## gaseous GaC6H13O3 in the saturated vapor over solid Ga2(C4H7O3)2(Me)4 (C4H7O3 has SMILES COC(=O)C(C)[O-]), molecular crystal, space group P21/c, 2 formula units per primitive cell
PBE0-D4//rev-vdW-DF2 results
remark: the same calculation in rev-vdW-DF2 missed its lab check on differences between like compounds; melting and decomposition are ignored; this method overstates metal-organics' vapor pressures, on average over tenfold
mole fraction x at the 1 Torr vapor-pressure temperature: 0.038

## pseudomorphic Al on Nb(100), 2 monolayers
r2SCAN+rVV10 results
work function: 4.54 eV
shortest distance between the first layer and substrate Nb atoms: 2.78 Å
net atomic charge from Bader analysis, per first-layer atom: 0.03 e
magnitude of the Hirshfeld spin moment per top-layer atom: 0.00 Bohr magnetons

## short-circuited Pt(111)/wurtzite GaN(0001)/Pt(111) capacitor, 8 cation layers, fcc platinum pseudomorphic to the film, single ferroelectric domain, abrupt junctions
HSE06 band edges on the r2SCAN+rVV10 line-up results
remark: this method missed its lab check; in GaN, electron barriers came out too high and hole barriers too low
n-type SBH (polarization away from the interface): 1.78 eV
conduction-band offset from the electrode Fermi level (P toward the interface): 1.89 eV
hole injection barrier at the electrode from which the polarization points away: 1.47 eV
depth of the valence-band maximum below the electrode Fermi level (P toward the interface): 1.36 eV

## first intermediate for Si-Ge bond breaking with aqueous OH⁻ as the etching species (SiGe represented by the SiH2(GeH3)-GeH3 cluster), 3 further explicit waters, etchant at 1 mol/L, associative path; at this point: adduct
ωB97M-V/SMD//B3LYP-D4 results
WBI of the Si–Ge bond to the leaving group: 0.61
IAO charge on the central Si atom: 0.65 e
net atomic charge of the leaving Ge from IAO population analysis: -0.09 e
Wiberg bond index of the newly formed Si–O bond: 0.45

## amorphous SiO2 with 1.4 free OH per nm², etch step (*O)3Si(OH) + HF(g) + HF(g) → (*O)3SiF + HF(g) + H2O(g) (HF replacing OH, with a second HF as the proton's relay), at the Si that starts bonded to O at 1.62, O at 1.64, O at 1.64 and O at 1.66 Å, whose 1.62 Å bond breaks, 1.45 nm² cell
r2SCAN+rVV10 results
remark: one patch of a glass that a learned potential made; one site of one small amorphous model; other bonds change too; the surface is metastable, as it has a lower form
bond length d_Si–F in the product for the bond formed in the reaction: 1.58 Å

## amorphous InGaZnO4 (cooled at 270 K/ps), Ga atom (bonded to 4 O and 1 H; to 4 O without the defect; 1.81 Å from the defect) at interstitial H (charge -1; as H on metal; nearest metals Ga at 1.7 Å, Ga at 1.8 Å, Ga at 2.5 Å, In at 2.8 Å and Ga at 3.2 Å)
LAK on r2SCAN geometries results
remark: such values missed their lab check; a learned potential made the glass; usually not the lowest form at this charge; includes a lasting rearrangement of the glass
quadrupole interaction constant C_Q of the ⁷¹Ga nucleus: 16.4 MHz

## Cl_Se defect in a free-standing 1T-PtSe2 monolayer
hybrid DFT (HSE06) results
remark: a hybrid suits the metal reservoir poorly; a lower bound, as the guest's own compounds aren't counted; not checked against measurements
E_f (q = 0, Pt-rich, μ_Cl from Cl2 gas): -0.18 eV
E_f (q = 0, Se-rich, μ_Cl from Cl2 gas): 0.60 eV

## gas-phase protolysis Rh(Me-amd)(CO)2 + HCl → RhCl(CO)2 + HMe-amd, HMe-amd: N,N'-dimethylacetamidine, Me-amd: N,N'-dimethylacetamidinate
ωB97X-D3(BJ) results
Δ‡S at 298 K and 1 bar (singlet PES, referenced to separated reactants): -159.8 J/(mol K)
ZPE contribution to ΔH‡ relative to the separated reactants on the singlet surface: 9.2 kJ/mol

## 6-atom ruthenium cluster supported on the bare (10-10) surface of wurtzite ZnO, lowest total energy among the structures sampled, no cluster-surface reaction
HSE06+D3(BJ)//r2SCAN+rVV10 results
remark: the same calculation in r2SCAN+rVV10 missed its lab check; rests on an intact structure that is metastable against reacting with the surface; the program warned about an electronic state
binding energy per atom relative to isolated adatoms (positive = bound): 1.68 eV
energy required to break up into separate 4- and 2-atom clusters on the surface: 2.72 eV

## Ta((CH3)3CN)(ads) on Al3Ta(110) with outermost Al layer
rev-vdW-DF2 results
remark: this method missed its lab check
formation energy w.r.t. Ta(s) + CH4(g) + NH3(g) + H2(g): 3.01 eV

## gas-phase reaction LaCl2(OSiMe3) → LaCl2 + OSiMe3
ωB97M(2)//PBE0-D3(BJ) results
remark: not checked against measurements
bond dissociation energy at 298 K (as an enthalpy): 562.5 kJ/mol

## aqueous Si-N scission with the HF/H3O⁺ pair as the etchant (Si(OH)3-NHCH3 cluster for SiCN), associative route in 1 M pre-associated etchant with 3 extra explicit solvent waters
ωB97M-V/SMD//B3LYP-D4 results
remark: this method missed its lab check
Gibbs free energy of the reactant complex relative to the separated reactants at 25 °C: -33.6 kJ/mol
G(TS1) − G(separated reactants) for Si–F bond formation with H transfer at 25 °C: -22.0 kJ/mol
free energy ΔG of the reaction intermediate referenced to infinitely separated reactants (adduct, 25 °C): -71.8 kJ/mol
ΔG(separated reactants → TS2) for Si–N bond cleavage with transfer of hydrogen at 25 °C: -35.6 kJ/mol
ΔG(separated reactants → product complex) at 25 °C: -123.7 kJ/mol